First-principles data

Formula  Space group  Functional  Result
Ruddlesden–Popper BaIn2La2O7  -  DFT-r2SCAN  average QTAIM atomic volume of Ba 23.6 Å^3; average QTAIM atomic volume of La 18.9 Å^3; average QTAIM atomic volume of In 11.2 Å^3; average QTAIM atomic volume of O 14.3 Å^3
C3KN5O4  P21/c, No. 14  DFT-r2SCAN  per-atom electron population of the occupied K(3p) states 6.0; occupied K 3p band center relative to the valence band maximum -11.59 eV; per-atom electron population of the occupied C(2p) states 2.2; occupied C 2p band center relative to the valence band maximum -4.95 eV; per-atom electron population of the occupied O(2p) states 4.4; occupied O 2p band center relative to the valence band maximum -3.75 eV
OS4Sr5  I4, No. 79  r²SCAN+rVV10 shifted to the HSE06 gap  static refractive index n(0) 2.05; optical dielectric constant 4.19; real part of the complex refractive index at 589 nm 2.12; long-wavelength birefringence 0.004; 589 nm birefringence 0.005; constringence 20
Br8KRuTl2  P2/m, No. 10  r²SCAN+rVV10  interband ε_2 at 3 eV 1.7; interband ε_2 at 5 eV 2.3